* Mg2PBr (space group P3m1), biaxially strained by -3.6% in the (0001) plane: PBE relative change in the (0001) interplanar spacing 1.696 %
* lead cadmium sulfide (Pb3CdS4) (space group R-3m), biaxially strained by +1% in the (0001) plane: PBE relative change in the (0001) interplanar spacing -1.002 %
* Mn2P2S3Se3 (space group R3), biaxially strained by +1% in the (0001) plane: r²SCAN+rVV10 relative change in the (0001) interplanar spacing -0.485 %
* indium gallium aluminum phosphide (InGa3AlP5) (space group R3m), biaxially strained by +1.5% in the (0001) plane: r2SCAN relative change in the (0001) interplanar spacing -0.681 %
* NiAs-type AlP (space group P6_3/mmc), biaxially strained by -0.5% in the (0001) plane: PBEsol relative change in the (0001) interplanar spacing 0.237 %
* WMoS2Se2 (space group P3m1), biaxially strained by +1% in the (0001) plane: PBE+D3(BJ) relative change in the (0001) interplanar spacing -0.352 %
* Cd8Se5Te3 (space group P3m1), biaxially strained by -2% in the (0001) plane: PBEsol relative change in the (0001) interplanar spacing 1.852 %
* ScGe2SbTe5 (space group P3m1), biaxially strained by -2.4% in the (0001) plane: rev-vdW-DF2 relative change in the (0001) interplanar spacing 1.930 %
* wurtzite ZnTe (space group P63mc), +3% biaxial strain in the (0001) plane: PBEsol relative change in the (0001) interplanar spacing -1.563 %
* PbSnSSe (space group R3m), -1.6% biaxial strain in the (0001) plane: PBEsol relative change in the (0001) interplanar spacing 1.728 %
* magnesium tin nitride (MgSnN2) (space group P3m1), biaxially strained by -2% in the (0001) plane: PBE relative change in the (0001) interplanar spacing 1.255 %
* palladium telluride (PdTe2) (space group P-3m1), biaxially strained by +0.8% in the (0001) plane: PBEsol relative change in the (0001) interplanar spacing -0.907 %